Simulation summary

According to DD-r²SCANH, Ruddlesden-Popper Ba2ZrO4 in I4/mmm has a theoretical widest gap near the Fermi level of 5.659 eV and a theoretical gap between filled and empty levels of 5.659 eV. At the HISS level, a neutral N interstitial in Ta2Ge in I4/mcm (24-atom cell) shows a density of states within about 0.4 eV of the Fermi level of 0.415 states/eV per atom. At the PBEsol level, neutral interstitial Pd (Pd<sub>i</sub>) in LaPdMnGe<sub>2</sub> in I-4m2 (25-atom cell, from the pure elements) shows a defect formation energy of 1.71 eV. According to LDA, a neutral Al-on-Sc antisite defect (Al<sub>Sc</sub>) (next to 4 Ag and 4 Al) in Sc<sub>4</sub>AgAl<sub>3</sub> in Pmmm (32-atom cell, from the pure elements) (remark: doubtful: it includes the strain energy of another functional's geometry) has a defect formation energy of 0.80 eV. At the r2SCAN level, Sc<sub>3</sub>ZnS in Cmcm shows a bulk modulus of 82 GPa. At the HSE06 level, the Mo3RbSe3 (10-10) surface in P6_3/m (8.0 Å thick film) shows a theoretical band gap of 0.00 eV. According to HSE06, a neutral Pt vacancy (site 2 of 3) in Pt5PdZn2 in Pbam (32-atom cell, from the pure elements) (remark: doubtful: it includes the strain energy of another functional's geometry) has a defect formation energy of 1.55 eV. According to HSE06+D3(BJ), a P dopant on a S site (P<sub>S</sub>) (site 2 of 6) in ZrSnPtS<sub>6</sub> in P3m1 (1 in 24) has a theoretical widest gap near the Fermi level of 0.654 eV and a theoretical gap between filled and empty levels of 0.000 eV.